r²SCAN predicts that AuCuSn2 (space group P-3m1) has a K_0 of 90 GPa.

PBEsol+SOC gives tetragonal AlHfN₃Zr (space group I4mm, no. 107) an electronic density of states near the Fermi level (within about 0.2 eV) of 0.191 states/eV per atom.

TPSS predicts that trigonal Al₃PSb₂ (space group P3m1, no. 156) has an average volume per atom of 26.6 A^3/atom.

HSE06@PBE predicts that trigonal ordered In₀.₅Ga₀.₅P (space group P3m1, no. 156) (+1.2% axial strain in the [0001] direction) has a calculated direct band gap of 1.379 eV. As measured, unstrained In0.5Ga0.5P (alloy, F-43m) has a band gap of 1.9 eV (298 K, direct, random alloy (disordered Ga/In)).